Calculations on Pd5Ti3 in #123 with r2SCAN yield a width of the photon-energy interval showing hyperbolic behaviour of 0.00 eV, a C* (CIE L*C*h) of 3, a L* value of 76, an a* (CIE 1976 L*a*b*) of -3, a b* of 1 and a minimum ħω_p over polarizations of 2.69 eV.
With r2SCAN, we obtain for tI32-BaGe3 a width of the photon-energy interval showing hyperbolic behaviour of 0.27 eV, a C* (CIE L*C*h) of 4, a L* value of 81, an a* (CIE 1976 L*a*b*) of -1, a b* of 4 and a minimum ħω_p over polarizations of 2.02 eV.
With r2SCAN, we obtain for HgMgPb in #99 a width of the photon-energy interval showing hyperbolic behaviour of 0.00 eV, a C* (CIE L*C*h) of 2, a L* value of 92, an a* (CIE 1976 L*a*b*) of -2, a b* of 2 and a minimum ħω_p over polarizations of 5.54 eV.
Calculations on MgAg5Zn4 in C2221 with r2SCAN yield a width of the photon-energy interval showing hyperbolic behaviour of 0.00 eV, a C* (CIE L*C*h) of 1, a L* value of 90, an a* (CIE 1976 L*a*b*) of -1, a b* of 0.00 and a minimum ħω_p over polarizations of 4.02 eV.
With r2SCAN, we obtain for Sc3CoC4 in Immm a width of the photon-energy interval showing hyperbolic behaviour of 0.37 eV, a C* (CIE L*C*h) of 4, a L* value of 73, an a* (CIE 1976 L*a*b*) of 0.00, a b* of 4 and a minimum ħω_p over polarizations of 1.34 eV.
With r2SCAN, we obtain for F2IN3Ti3 in #47 a width of the photon-energy interval showing hyperbolic behaviour of 0.93 eV, a C* (CIE L*C*h) of 9, a L* value of 64, an a* (CIE 1976 L*a*b*) of 7, a b* of 5 and a minimum ħω_p over polarizations of 0.05 eV.
Calculations on LiMg2Zn3 in #194 with r2SCAN yield a width of the photon-energy interval showing hyperbolic behaviour of 0.00 eV, a C* (CIE L*C*h) of 1, a L* value of 91, an a* (CIE 1976 L*a*b*) of 0.00, a b* of -1 and a minimum ħω_p over polarizations of 6.17 eV.
Calculations on MgPt in #221 with r2SCAN yield a width of the photon-energy interval showing hyperbolic behaviour of 0.00 eV, a C* (CIE L*C*h) of 1, a L* value of 85, an a* (CIE 1976 L*a*b*) of -1, a b* of 1 and a minimum ħω_p over polarizations of 7.61 eV.